Computed values

As₄Cd₂Ge (Pnma, No. 62), Cu substituting for Ge (Cu_Ge), 1 in 4 | PBEsol (remark: doubtful) | ΔE_sub: 1.42 eV
AlO₃Sn (P-31m, No. 162), Zn substituting for Al (Zn_Al), 1 in 6 | LDA (remark: doubtful: it includes the strain energy of another functional's geometry) | ΔE_sub: 6.52 eV
CuKSe (P6₃/mmc, No. 194), P substituting for Se (P_Se), 1 in 8 | AM05 (remark: doubtful: it includes the strain energy of another functional's geometry) | ΔE_sub: 1.15 eV
pseudobrookite-type dialuminium titanium pentaoxide, Sn substituting for Ti (Sn_Ti), 1 in 6 | r2SCAN+rVV10 | ΔE_sub: 4.97 eV
C₃NbSi₂ (Cm, No. 8), N substituting for C (N_C) (next to 2 Nb and 2 Si), 1 in 15 | r²SCAN | ΔE_sub: -1.87 eV
AsNa₂Tl (P2₁/m, No. 11), Li substituting for Na (Li_Na) (next to 4 As, 5 Na and 3 Tl), 1 in 24 | PET-OMat-S (machine-learned potential) | ΔE_sub: -0.21 eV
hexagonal gallium monotelluride, Nb substituting for Ga (Nb_Ga), 1 in 16 | PET-MAD-S 1.6+D3(BJ) (machine-learned potential) | ΔE_sub: 2.67 eV
Al₃Ga₂InSb₆ (Pm, No. 6), Zn substituting for Ga (Zn_Ga) (site 1 of 2), 1 in 8 | SG4 (remark: doubtful: it includes the strain energy of another functional's geometry) | ΔE_sub: 0.38 eV
Co₃GeY₂ (R-3m, No. 166), Sc substituting for Y (Sc_Y), 1 in 8 | rev-vdW-DF2 (remark: doubtful: it includes the strain energy of another functional's geometry) | ΔE_sub: -0.29 eV
fluorite-type neptunium dihydride, Hf substituting for Np (Hf_Np), 1 in 16 | PBEsol (remark: not the ground state) | ΔE_sub: -1.74 eV
CaZn2O3 (P3m1), Ga substituting for Zn (site 2 of 2), 1 in 8 | r2SCAN+rVV10 (remark: doubtful: it includes the strain energy of another functional's geometry) | ΔE_sub: -0.09 eV
Ge₅Si₇ (Pm, No. 6), As substituting for Ge (As_Ge) (site 1 of 5), 1 in 10 | HSE06 (remark: doubtful: it includes the strain energy of another functional's geometry) | ΔE_sub: 0.67 eV
K2NaZnF6 (I4/m), Rb substituting for K, 1 in 6 | PBEsol | ΔE_sub: 0.00 eV
GaAlNAs (P2221), Sb substituting for As, 1 in 8 | r2SCAN+SOC | ΔE_sub: 1.74 eV
C14 Laves phase CaCd₂, Na substituting for Ca (Na_Ca), 1 in 12 | PET-OMAD-S (machine-learned potential) | ΔE_sub: 0.74 eV
Ca5GaGe2 (I4/mcm), Si substituting for Ge, 1 in 8 | PBEsol | ΔE_sub: 0.35 eV
I₃InSn (Cmcm, No. 63), Te substituting for I (Te_I) (site 2 of 2), 1 in 18 | LDA (remark: doubtful: it includes the strain energy of another functional's geometry) | ΔE_sub: 1.52 eV
PdIn (Pm-3m), Ga substituting for Pd, 1 in 16 | r2SCAN+SOC (remark: doubtful) | ΔE_sub: 1.92 eV
2H-YCuO2 (P63/mmc), Zn substituting for Cu, 1 in 8 | HSE06 | ΔE_sub: 1.26 eV
HgTe₇Zn₆ (P1, No. 1), I substituting for Te (I_Te) (site 1 of 7), 1 in 14 | r²SCAN | ΔE_sub: 0.90 eV
S₂SnTe₂Zr, Br substituting for S (Br_S) (next to 2 Sn and 1 Zr) in a sheet, 1 in 12 | HSE06 | ΔE_sub: -0.58 eV
ordered Hf₀.₅Ti₄.₅Ge₃ (P312, No. 149), Al substituting for Ge (Al_Ge), 1 in 12 | SOGGA (remark: doubtful: it includes the strain energy of another functional's geometry) | ΔE_sub: 1.37 eV
HfPt₂S₁₀Ta₂ (P-1, No. 2), Cl substituting for S (Cl_S) (next to 1 Hf and 2 Ta), 1 in 20 | r2SCAN+D3(BJ) | ΔE_sub: -0.23 eV
Ag₄Mg₆Y (P-6m2, No. 187), Li substituting for Mg (Li_Mg) (4-fold site), 1 in 18 | LDA (remark: doubtful: it includes the strain energy of another functional's geometry) | ΔE_sub: 0.07 eV
AlGaIn₄Sb₆ (C2, No. 5), Cd substituting for In (Cd_In) (site 2 of 4), 1 in 12 | r²SCAN (remark: doubtful: the cells may differ in a second way, such as a distortion that only some of them made, so their differences needn't come from the stated change) | ΔE_sub: 0.04 eV
Sn2Ge2Si3 (Cm), Pb substituting for Si (site 4 of 6), 1 in 18 | LDA (remark: doubtful: it includes the strain energy of another functional's geometry) | ΔE_sub: 0.38 eV
CaGe₃Rh (I4mm, No. 107), Cd substituting for Ca (Cd_Ca), 1 in 5 | LDA (remark: doubtful: it includes the strain energy of another functional's geometry) | ΔE_sub: 3.07 eV
ordered Mg₀.₆Zn₀.₄ (C2/m, No. 12), Cd substituting for Zn (Cd_Zn), 1 in 12 | HSE06 | ΔE_sub: 0.05 eV
GeRh₂SiSr (Cmme, No. 67), Sb substituting for Si (Sb_Si), 1 in 6 | PET-OMat-S (machine-learned potential) | ΔE_sub: 0.58 eV
Na2MnSnO4 (P2/m), Fe substituting for Mn, 1 in 4 | vdW-DF-cx (remark: doubtful: it includes the strain energy of another functional's geometry) | ΔE_sub: 0.89 eV
ordered W₀.₆Mo₀.₄Ge₀.₄Si₁.₆ (C2/m, No. 12), In substituting for Ge (In_Ge), 1 in 6 | r²SCAN | ΔE_sub: 1.55 eV
S₃Sn₂Tl₂ (C2/c, No. 15), Ga substituting for Sn (Ga_Sn), 1 in 8 | optB86b-vdW (remark: doubtful: it includes the strain energy of another functional's geometry) | ΔE_sub: 1.01 eV